DFT results

According to DFT-r2SCAN, hexagonal Fe$_{12}$Tb$_{2}$As$_{7}$ in #174 (remark: 4f moments left out) has a maximum local magnetic moment of 3.11 μB, a μ$_{0M}$ of 0.00 T, an unsigned degree of spin polarisation at E$_{F}$ of 0.00 % and an energy of the lowest non-ferromagnetic order relative to the ferromagnetic state of -41 meV per magnetic atom. According to r2SCAN+U, rhombohedral VZrO$_{3}$ in #161 has a maximum local magnetic moment of 2.12 μB, a μ$_{0M}$ of 0.00 T and an energy of the lowest non-ferromagnetic order relative to the ferromagnetic state of -51 meV per magnetic atom. At the DFT-HSE06 level, hexagonal MnRaO$_{3}$ in #194 shows a maximum local magnetic moment of 2.55 μB, a μ$_{0M}$ of 0.00 T and an energy of the lowest non-ferromagnetic order relative to the ferromagnetic state of -114 meV per magnetic atom. According to DFT-PBEsol, orthorhombic NiYbC$_{2}$ in #38 (remark: the magnetic order is undecided) has a maximum local magnetic moment of 0.10 μB, a μ$_{0M}$ of 0.03 T, an unsigned degree of spin polarisation at E$_{F}$ of 46 % and an energy of the lowest non-ferromagnetic order relative to the ferromagnetic state of 0.0 meV per magnetic atom. According to DFT-r2SCAN, LaCu2O4 in C2/m has a maximum local magnetic moment of 0.58 μB, a μ$_{0M}$ of 0.00 T and an energy of the lowest non-ferromagnetic order relative to the ferromagnetic state of -16 meV per magnetic atom. At the DFT-r2SCAN level, monoclinic VNbLaSrO$_{6}$ in #4 shows a maximum local magnetic moment of 1.60 μB, a μ$_{0M}$ of 0.00 T, an unsigned degree of spin polarisation at E$_{F}$ of 0.00 % and an energy of the lowest non-ferromagnetic order relative to the ferromagnetic state of -81 meV per magnetic atom. According to r2SCAN+U, monoclinic Ti$_{2}$Si$_{2}$O$_{7}$ in #12 has a maximum local magnetic moment of 0.73 μB, a μ$_{0M}$ of 0.00 T and an energy of the lowest non-ferromagnetic order relative to the ferromagnetic state of -10 meV per magnetic atom. According to r2SCAN+U, Li3CrF6 in R3 (remark: the magnetic order is undecided) has a maximum local magnetic moment of 2.41 μB, a μ$_{0M}$ of 0.36 T and an energy of the lowest non-ferromagnetic order relative to the ferromagnetic state of 0.0 meV per magnetic atom. According to r2SCAN+U, rhombohedral CrRuB$_{2}$O$_{6}$ in #148 has a maximum local magnetic moment of 2.48 μB, a μ$_{0M}$ of 0.26 T and an energy of the lowest non-ferromagnetic order relative to the ferromagnetic state of -29 meV per magnetic atom. According to r2SCAN+U+rVV10, VOF2 in Cmcm has a maximum local magnetic moment of 0.72 μB, a μ$_{0M}$ of 0.00 T and an energy of the lowest non-ferromagnetic order relative to the ferromagnetic state of -15 meV per magnetic atom. According to DFT-r2SCAN, cubic NiCo$_{3}$Mn$_{4}$ in #229 has a maximum local magnetic moment of 3.23 μB, a μ$_{0M}$ of 2.13 T, an unsigned degree of spin polarisation at E$_{F}$ of 84 % and an energy of the lowest non-ferromagnetic order relative to the ferromagnetic state of 83 meV per magnetic atom. At the r2SCAN+U level, Mn7FeO16(NO2) in P1 shows a maximum local magnetic moment of 3.89 μB, a μ$_{0M}$ of 0.00 T and an energy of the lowest non-ferromagnetic order relative to the ferromagnetic state of -27 meV per magnetic atom. According to DFT-r2SCAN, Ta2MoO6 in P42/mnm has a maximum local magnetic moment of 1.48 μB and a μ$_{0M}$ of 0.33 T. According to DFT-HSE06, orthorhombic WMn$_{2}$ZnN$_{4}$ in #31 has a maximum local magnetic moment of 3.98 μB, a μ$_{0M}$ of 0.00 T and an energy of the lowest non-ferromagnetic order relative to the ferromagnetic state of -127 meV per magnetic atom. According to r2SCAN+U, Bi2FeNb3O12 in Pc has a maximum local magnetic moment of 3.97 μB, a μ$_{0M}$ of 0.00 T and an energy of the lowest non-ferromagnetic order relative to the ferromagnetic state of -6.7 meV per magnetic atom. At the DFT-r2SCAN level, cubic Ni$_{2}$CoFe in #216 shows a maximum local magnetic moment of 3.00 μB, a μ$_{0M}$ of 1.61 T, an unsigned degree of spin polarisation at E$_{F}$ of 72 % and an energy of the lowest non-ferromagnetic order relative to the ferromagnetic state of 129 meV per magnetic atom.